## clean (100) face of germanium with p(2×2)-ordered buckled dimers, band of the wag of CH2 bonded to C and N (mixed with the umbrella of CH3 bonded to C; 4 modes per cell) at the reacting site after the step Hf(NEtMe)4 → Hf(NEtMe)3* + NEtMe*, slab model with a cell area of 1.3 nm²
GGA-PBEsol results
remark: not checked against measurements; another conformer than in r2SCAN+rVV10; the product may have lower forms
infrared intensity (per cell, field normal to the surface): 9.5 km/mol

## m-HfO$_2$, Zr replacing Hf paired with the O self-interstitial, charge -1, spin 1/2, about C1 symmetry, nucleus: Hf with 8 O at 2.05 to 2.32 Å, 2.18 Å from the atom with the most spin
r²SCAN on HSE06 geometries results
remark: this charge is never the stable one
net spin on the atom (in its Voronoi cell): -0.012 electrons

## amorphous In-Zn oxide (In:Zn = 1:3), O atom (bonded to 4 Zn at 1.91 to 1.99 Å), defect-free, quenched sample 7
r²SCAN with semicore states results
remark: such values missed their lab check; a learned potential made the glass
quadrupole coupling C_Q of ¹⁷O: 2.96 MHz

## otherwise H-covered Ge(111), reaction F* + H* → HF(g) (recombinative desorption) at two neighbouring top atoms (Ge-F and Sn-H), 1.25 nm² cell
r²SCAN+rVV10 results
zero-point correction to the activation barrier: -0.07 eV
zero-point correction to the reaction energy (to the separated products): 0.01 eV

## CH$_3$CH(CH$_3$)OH* → CH$_3$CH(CH$_3$)O* + H* on Rh(111) already carrying 9.9 × 10¹⁴ F adatoms/cm², periodic surface cell of 1.01 square nanometres
harmonic transition-state theory on rev-vdW-DF2 results
remark: this method missed its lab check on clean surfaces' barriers; may be too fast, as any rise to the separated fragments isn't counted
log10 of the forward rate constant in s⁻¹ (200 °C): -2.8
log10 of the forward rate constant in s⁻¹ (300 °C): 0.2
log10 of the forward rate constant in s⁻¹ (400 °C): 2.3

## HF-assisted H$_2$O$_2$ oxidation of the Si-Si bond of the Si model cluster Si(SiH$_3$)$_3$-SiH$_3$ in aqueous solution, +3 explicit H2O, [preassociated etchant] = 1 M, stepwise oxidation
ωB97M-V/C-PCM//B3LYP-D4 results
remark: this method missed its lab check
Gibbs energy barrier at 25 °C (largest rise from the reactants or any minimum reached first): 132.8 kJ/mol
log10 of the Eyring rate per bond in s⁻¹ (25 °C, 1 mol/L of preassociated etchant): -10.5

## MoF$_6$ on clean InP(110), adsorbed without dissociation, 0.68/nm²
r²SCAN+rVV10 results
remark: this method missed its lab check
adsorption energy (negative if bound): -1.12 eV

## isolated Zn adatom at the A-type step (square microfacet) of Ir(111)
transition-state theory on PBEsol with r²SCAN+rVV10's prefactor results
remark: the same calculation in r2SCAN+rVV10 missed its lab check on barriers; only a scale, as the barrier is under 3 kT
rate per path of hopping on the terrace (250 °C): 1.2e+11 s⁻¹
rate per path of hopping on the terrace (400 °C): 2.2e+11 s⁻¹

## gallium dangling bond back-bonded to three nitrogen atoms near the interface of SiO$_2$ on polar Al$_{0.25}$Ga$_{0.75}$N faces, 0.6 Å into the Al0.25Ga0.75N from interface 1, the metal face, (0001), of Al0.25Ga0.75N against SiO2, total charge 0, reaction: among the atoms of Ga-H + H′2, a step that breaks Ga-H and H-H and forms Ga-O and H-H
HSE06 results
remark: one path at one site in one model; a more direct path may be much lower; the H2 is bound to the site; not checked against measurements
energy of the transition state relative to the neutral passivated site alone and H2 in the gas: 0.39 eV

## hydroxylated wurtzite ZnO(0001) (5.6 bridging OH nm⁻²), reaction OH* + HCOOH → O2CH* + H2O (surface group's replacement), 1.08 nm² simulation cell
HSE06-D3(BJ)//r²SCAN+rVV10 results
remark: not checked against measurements; no saddle was found; the polar slab has an unscreened field; the product isn't quite the equation's
overall barrier (largest rise from any state to a later one, desorption included): 1.13 eV

## non-crystalline In–Ga–Zn oxide with [In]:[Ga]:[Zn] = 1:4:1, O atom (bonded to 1 In and 3 Ga; to 1 In and 2 Ga without the defect; 2.36 Å from the defect) at an O vacancy (charge +2; the missing O was bonded to 3 In and 1 Ga; nearest metals In at 2.4 Å, In at 2.5 Å, In at 2.5 Å, Ga at 2.5 Å and Ga at 3.2 Å)
r²SCAN results
remark: such values missed their lab check; a learned potential made the glass; includes a lasting rearrangement of the glass
quadrupole coupling C_Q of ¹⁷O: 2.27 MHz
field-gradient asymmetry η: 0.25

## amorphous In-Ga-Zn oxide (In:Ga:Zn = 2:3:1), O atom (bonded to 1 In, 1 Ga and 1 Zn; 3.70 Å from the defect) at interstitial H (charge -1; as a hydroxyl; nearest metals Ga at 2.3 Å, Zn at 2.5 Å, Zn at 2.8 Å, Ga at 2.9 Å and In at 2.9 Å)
r²SCAN results
remark: such values missed their lab check; a learned potential made the glass; it may ionize in a larger cell; metals trap two of the electrons, and in HSE06 such forms are almost never as stable as charge +1
quadrupole coupling C_Q of ¹⁷O: 4.42 MHz
field-gradient asymmetry η: 0.32

## Ru$_2$Al$_3$ in I4/mmm, no. 139, B interstitial, in equilibrium with B$_2$H$_6$ and H$_2$ at 1 bar each, compound phases excluded
r²SCAN+rVV10 on rescaled r²SCAN geometries results
remark: not checked against measurements; beyond the dilute limit, so only a formal value
log10 of the solubility in B atoms per host atom (400 °C): -1.8
log10 of the solubility in B atoms per host atom (800 °C): 0.7

## bare Al(111), ordered monolayer of the thiol C12H23F3S (R-SH → RS* + ½ H2, R = 12,12,12-trifluorododecyl), 3.63 molecules per nm², 1 per cell
BEEF-vdW on rev-vdW-DF2 geometries results
remark: not checked against measurements
work function of the uncoated surface: 4.28 eV

## Ti in P6$_3$/mmc, no. 194, vacancy-mediated Ni diffusion, on the Ti sublattice, in a pair with one Ti vacancy
RPBE on r²SCAN geometries results
remark: the same calculation in r2SCAN missed its lab check on differences between solutes; a lower path may be missing
activation energy of diffusion with equilibrium vacancies: 2.71 eV
activation energy of diffusion at a fixed vacancy concentration: 0.63 eV

## the aqueous cleavage of the Si-O bond of SiF3-OTi(OH)3 (a cluster model of a silicate of Ti) by HF2⁻, 3 further explicit waters, etchant at 1 mol/L, associative path
r²SCAN-D4/SMD//B3LYP-D4 results
remark: this method missed its lab check; the change with temperature is unreliable; the metal has fewer neighbors than in many solids, so may react far more easily than its film; the metal may hold too few waters; forms with a further bridge, which can be much lower, were left out
log10 of the Eyring rate per bond in s⁻¹ (80 °C, 1 mol/L of etchant): 5.4

## reaction Hf(MeCp)2(CH3)* → Hf(MeCp)2* + CH3* on Si-terminated HfSi(210) (axes b < c < a)
r²SCAN+rVV10//rev-vdW-DF2 results
remark: this method puts whole depositions too far uphill
reaction energy (each species adsorbed separately): 0.72 eV

## elementary step CH$_3$CCCCH$_2$* → CH$_3$CC* + CH$_2$C* on RhAl(110) (Al/Rh termination) precovered with 4.9 AlCl per nm², periodic surface cell of 1.01 square nanometres
optB88-vdW//rev-vdW-DF2 results
remark: the same calculation in rev-vdW-DF2 missed its lab check on clean surfaces' barriers; an adsorbed state may be short-lived
activation barrier from the adsorbed reactant: 1.13 eV

## SiH$_2$Cl$_2$* dissociation into SiH$_2$Cl* and Cl* on Si-terminated NbSi$_2$(10-12) with 16.3 preadsorbed F atoms per nm², periodic surface cell of 1.53 square nanometres
rev-vdW-DF2 results
remark: this method missed its lab check on clean surfaces' barriers; the layer has a lower arrangement that the search missed; the barrier may be far too high, as the path may not begin at the reactant's lowest pose; the surface itself rearranges; counts from the reactant's rearranged layer; the top may be too high, as its layer is in a higher form than the reactant's; may include a further rebuilding of the surface
energy of the transition state relative to the gas-phase reactant: 5.07 eV

## W(NtBu)2(NMe2)2 adsorbed on bare In0.5Ga0.5As(110), adsorbed without dissociation, 0.51/nm²
RPBE-D3//r²SCAN+rVV10 results
remark: the same calculation in r2SCAN+rVV10 missed its lab check; the alloy is an ordered stand-in
adsorption energy (negative if bound): -1.15 eV

## (10-14) MgCl$_2$ surface, ligand transfer Cl* + Si(CH3)3(NMe2) → NMe2* + SiCl(CH3)3, which hands NMe2 to a top Mg atom (originally bonded to 5 Cl), in-plane supercell area: 1.56 nm2
rev-vdW-DF2//r²SCAN+rVV10 results
remark: not checked against measurements
adsorption energy before reaction (negative if bound): -0.94 eV
reaction energy (from the separated reactants to the separated products): 0.37 eV
reaction energy (from the separated reactants to the adsorbed products, before desorption): 1.07 eV

## bond scission in SiI$_2$N(CH$_3$)$_2$* to give N(CH$_3$)$_2$* and SiI$_2$* on ZrSi$_2$(021) with Si termination (axis convention c < a < b)
rev-vdW-DF2 results
remark: this method missed its lab check; the barrier may be too low, as DFT didn't follow the whole path
activation barrier from the adsorbed reactant: 0.38 eV

## AlN, Fe replacing Al, net charge: +1, number of unpaired electrons: 4
PBEsol (partly with r²SCAN force constants) + T-matrix results
remark: not checked against measurements; the defect's scattering is probably a little low; a charged defect's resonance can depend on the cell's size; leaves out scattering by the defect's spin or reorientation; the force constants are rough; sensitive to a small gap between the defect's levels
lowest resonant phonon-scattering frequency (sharp or broad, from the scattering phase shifts): 5.5 THz

## OH-functionalized 4H-SiC(0001) with one group per top-layer Si atom, band of the O-H stretch of hydrogen-bonded OH bonded to Si (11 modes per cell) at the reacting site before the step O-H* + HfCl4 → O-HfCl3* + HCl, slab model with a cell area of 1.0 nm²
GGA-PBEsol results
remark: not checked against measurements; an idealized termination; rough, from few k-points
infrared intensity (per cell, summed over both in-plane directions): 4900 km/mol

## (0001) LaF$_3$ surface, ligand transfer F* + Ga(CH3)3 → CH3* + GaF(CH3)2, which hands CH3 to a top La atom (originally bonded to 9 F), in-plane supercell area: 1.33 nm2
rev-vdW-DF2//r²SCAN+rVV10 results
remark: r2SCAN+rVV10 missed its lab check on barriers; a higher saddle may lie on the way; a lower path may exist
activation barrier (from the adsorbed state): 1.66 eV
transition-state energy (relative to the separated reactants): 0.88 eV
reverse barrier (from the adsorbed products): 0.08 eV

## clean GaP (110) facet, reaction As (adatom) + P (top layer) → As (top layer) + P (adatom) (an adatom's exchange into the top layer), 1.25 nm² simulation cell
r²SCAN+rVV10 results
remark: not checked against measurements
activation barrier: 0.89 eV
reverse barrier: 0.57 eV

## amorphous In-Ga oxide (In:Ga = 1:2), Ga atom (bonded to 4 O; 3.63 Å from the defect) at an O vacancy holding one H (charge +1; as H on metal; the missing O was bonded to 2 Ga; nearest metals Ga at 1.8 Å, Ga at 2.0 Å, Ga at 2.7 Å, In at 3.3 Å and In at 3.6 Å)
r²SCAN results
remark: such values missed their lab check; a learned potential made the glass
quadrupole coupling C_Q of ⁷¹Ga: 20.4 MHz
field-gradient asymmetry η: 0.47

## a shorted capacitor of polar (Pca21) Hf0.5Zr0.5O2 (001) between Nb(110) electrodes, 8 cation planes thick, ordered alloy, bcc Nb strained to fit the film, abrupt single-domain model, polarization counted from cubic fluorite, polarized from bottom to top, with one O moved from the film's outermost layer into the electrode at the top interface, one per 79 Å², neutral cell, planes counted from the interface that the polarization points away from
r²SCAN+rVV10 results
remark: not checked against measurements
out-of-plane polar cation-anion offset in cation plane 2: 0.27 Å
out-of-plane polar cation-anion offset in cation plane 3: 0.28 Å
out-of-plane polar cation-anion offset in cation plane 4: 0.28 Å
out-of-plane polar cation-anion offset in cation plane 5: 0.29 Å
out-of-plane polar cation-anion offset in cation plane 6: 0.29 Å
out-of-plane polar cation-anion offset in cation plane 7: 0.29 Å

## non-crystalline In–Ga–Zn oxide with [In]:[Ga]:[Zn] = 2:1:3, O atom (bonded to 1 In and 3 Zn; 2.60 Å from the defect) at two interstitial H from a split H2 (charge 0; as one H on metal and a hydroxyl; the metals nearest to either H are Zn at 1.7 Å, Zn at 1.8 Å, Zn at 2.2 Å, In at 2.6 Å and In at 2.8 Å)
HSE06 on r²SCAN geometries results
remark: such values missed their lab check; a learned potential made the glass
quadrupole coupling C_Q of ¹⁷O: -2.41 MHz

## TaN in P-62m, no. 189, migration of the In interstitial
RPBE on r²SCAN geometries results
remark: not checked against measurements; may not be converged with the cell's size
solution energy at the highest saddle (against bulk In): 14.09 eV

## MoSi$_2$ in I4/mmm, no. 139, Mn dissolved, Δμ$_i$ ≤ 0 and vacancy E$_f$ ≥ 0 as the only bounds on the rich limits, no limits from other compounds
optB86b-vdW on r²SCAN geometries results
remark: not checked against measurements; may not be converged with the cell's size; this route is in doubt
equilibrium activation energy of diffusion as an interstitial, from its most stable site (Mo-rich): 5.44 eV
equilibrium activation energy of diffusion as an interstitial, from its most stable site (Si-rich): 6.82 eV

## the aqueous cleavage of the Ga-O bond of Ga(OH)2(H2O)-OSn(OH)3 (a cluster model of an oxide of In, Ga, Zn or Sn, such as IGZO or ITO) by oxalic acid, 3 further explicit waters, etchant at 1 mol/L, a path on which the metal first binds the new group
ωB97M-V/C-PCM//B3LYP-D4 results
remark: this method missed its lab check; the change with temperature is unreliable; the metal has fewer neighbors than in many solids, so may react far more easily than its film; the metal may hold too few waters; ωB97M-V's barriers on metals are below measured ones; forms with a further bridge, which can be much lower, were left out
log10 of the Eyring rate per bond in s⁻¹ (80 °C, 1 mol/L of etchant): 5.0